{"formula": "Y5PtAu4", "sg": "P4/mmm", "case": "(110) surface, 5.0 Å film", "xc": "r2SCAN", "density of states within about 0.2 eV of the Fermi level [states/eV per atom]": 0.843}
{"formula": "LaMn2BSi2", "sg": "P4/mmm, no. 123", "case": "aluminum dopant on a silicon site, 1 out of 8", "xc": "PBEsol", "substitution energy [eV]": 0.56}
{"formula": "rhombohedral bismuth iron oxide", "case": "selenium dopant on an iron site, 1 out of 8", "xc": "PBEsol", "remark": "doubtful: the moment doesn't fit the electron count, so bands are partly filled on this k-mesh", "net spin moment of the cell [μB]": 4.457, "largest spin moment on one atom [μB]": 3.518}
{"formula": "Rb2H2Te", "sg": "C2/c, no. 15", "xc": "PBEsol", "lowest optical phonon at the zone centre (negative if imaginary) [cm⁻¹]": -109.7}
{"formula": "Cd6Zn4Se2TeS7", "sg": "Pm, no. 6", "xc": "MACE-MPA-0 (machine-learned potential)", "bulk modulus [GPa]": 48}
{"formula": "Ir4Co5", "sg": "I4/mmm, no. 139", "xc": "r2SCAN", "density of states within about 0.4 eV of the Fermi level [states/eV per atom]": 1.108, "spin polarisation near the Fermi level [%]": -29.89, "largest spin moment on one atom [μB]": 1.940}
{"formula": "MnAl6", "sg": "Cmcm", "case": "Cd substituting for Mn, 1 in 6", "xc": "LDA", "density of states within about 0.4 eV of the Fermi level [states/eV per atom]": 0.358}
{"formula": "Cs2PdSb2", "sg": "C2/c, no. 15", "case": "copper dopant on a palladium site, 1 out of 6", "xc": "PET-OMAD-S (machine-learned potential)", "substitution energy [eV]": 0.90}
{"formula": "AgGaTe2 (silver gallium ditelluride)", "sg": "R3m, no. 160", "case": "neutral tellurium vacancy (next to 1 Ag and 3 Ga), simulation box of 28 atoms", "xc": "r2SCAN", "mean outward shift of the defect site's first shell of neighbours [Å]": -0.290, "largest shift of a host atom [Å]": 0.532}
{"formula": "Rb2MgCl2Br2", "sg": "I4/mmm, no. 139", "xc": "HSEsol", "calculated band gap [eV]": 5.41}
{"formula": "KAg2VO4", "sg": "I-42m", "case": "(100) surface, 11.6 Å film", "xc": "HISS", "ionization potential [eV]": 6.67}
{"formula": "SnSi5", "sg": "Cmc21, no. 36", "case": "indium dopant on a silicon site (site 2 of 5), 1 out of 30", "xc": "HISS", "density of states within about 0.4 eV of the Fermi level [states/eV per atom]": 0.071}
{"formula": "La2Pd6Zn", "sg": "P-3m1", "case": "(0001) surface, 11.7 Å film", "xc": "PBEsol", "surface energy [J/m2]": 1.12}
{"formula": "W2IrPt", "sg": "P4/mmm, no. 123", "case": "(110) surface, thickness t = 7.7 Å", "xc": "HSE06", "remark": "doubtful: it includes the strain energy of another functional's geometry", "surface energy [J/m2]": 3.33}
{"formula": "MnTiO3", "sg": "Pnma", "case": "(001) surface, 10.2 Å film", "xc": "r2SCAN", "remark": "not the ground state", "ionization potential [eV]": 5.26}
{"formula": "AuCu", "sg": "I41/amd, no. 141", "case": "(100) surface, thickness t = 11.3 Å", "xc": "r²SCAN+D3(BJ)-ATM", "surface energy [J/m2]": 1.55}
{"formula": "CdZn2S2Se", "sg": "Cm, no. 8", "case": "neutral cadmium vacancy (next to 3 S and 1 Se), simulation box of 36 atoms", "xc": "HSE06", "remark": "doubtful: the moment doesn't fit the electron count, so bands are partly filled on this k-mesh", "calculated widest gap near the Fermi level [eV]": 1.917, "calculated gap between filled and empty levels [eV]": 0.000, "net spin moment of the cell [μB]": 0.504, "largest spin moment on one atom [μB]": 0.117}
{"formula": "BaSrAl4S8", "sg": "C222, no. 21", "xc": "OFR2", "electron effective mass [m_e]": 0.72}
{"formula": "BaCa2LaAg4", "sg": "R-3m, no. 166", "case": "strontium dopant on a barium site, 1 out of 4", "xc": "r2SCAN", "lattice constant a [Å]": 5.368, "lattice constant c [Å]": 26.71, "mean distance from the doped site to its 14 nearest neighbours [Å]": 3.533, "change in volume per atom [%]": -1.254}
{"formula": "Cu4InSn2Bi", "sg": "Pmm2, no. 25", "xc": "vdW-DF-cx", "density of states within about 0.4 eV of the Fermi level [states/eV per atom]": 0.341}
{"formula": "NbSe4", "sg": "C2/c, no. 15", "xc": "HSE06", "remark": "doubtful: the cell's symmetry or starting geometry may have kept it from a lower structure", "density of states within about 0.4 eV of the Fermi level [states/eV per atom]": 0.192}
{"formula": "BaSI", "sg": "C2/m", "xc": "PET-OMat-S (machine-learned potential)", "bulk modulus [GPa]": 20}
{"formula": "NbFe2In", "sg": "Fm-3m, no. 225", "xc": "LDA", "remark": "doubtful: it includes the strain energy of another functional's geometry", "formation energy [eV/atom]": -0.11}
{"formula": "RbCrCl3", "sg": "C2/c, no. 15", "case": "bismuth dopant on a chromium site (site 2 of 2), 1 out of 8", "xc": "r2SCAN", "remark": "not the ground state", "largest spin moment on one atom [μB]": 3.578}
{"formula": "Mg3PtAu2", "sg": "P4/mmm, no. 123", "case": "(110) surface, thickness t = 6.7 Å", "xc": "HSE12s", "calculated band gap [eV]": 0.00}
{"formula": "Mn2Fe4PdNi5", "sg": "P2/m", "case": "Re substituting for Mn, 1 in 4", "xc": "HSE12s", "density of states within about 0.4 eV of the Fermi level [states/eV per atom]": 0.301, "spin polarisation near the Fermi level [%]": -21.92, "net spin moment of the cell [μB]": 48.09, "largest spin moment on one atom [μB]": 4.091}
{"formula": "NbNi2Al", "sg": "P63/mmc, no. 194", "case": "neutral nickel antisite on the niobium site, simulation box of 32 atoms", "xc": "MS0", "density of states within about 0.4 eV of the Fermi level [states/eV per atom]": 0.603}
{"formula": "Pt5Ni", "sg": "Pm", "xc": "LDA", "magnetic moment [μB/atom]": 0.23}
{"formula": "In5P2AsSb2", "sg": "Imm2, no. 44", "case": "(100) surface, thickness t = 4.4 Å", "xc": "LDA", "electron affinity [eV]": 3.86}
{"formula": "VSn3S8", "sg": "R-3m, no. 166", "case": "neutral tin antisite on the sulfur site (next to 2 Sn and 1 V), simulation box of 24 atoms", "xc": "PBEsol", "density of states within about 0.4 eV of the Fermi level [states/eV per atom]": 0.346, "spin polarisation near the Fermi level [%]": 35.06, "net spin moment of the cell [μB]": 3.285, "largest spin moment on one atom [μB]": 1.291}
{"formula": "Sr4Zr4O11", "sg": "P1", "case": "Ta substituting for Zr (site 4 of 4), 1 in 8", "xc": "HSE06", "calculated widest gap near the Fermi level [eV]": 3.166, "calculated gap between filled and empty levels [eV]": 0.000}
{"formula": "NbMo3S4Se4", "sg": "P-6m2, no. 187", "xc": "r²SCAN+D3(BJ)", "density of states within about 0.4 eV of the Fermi level [states/eV per atom]": 0.209}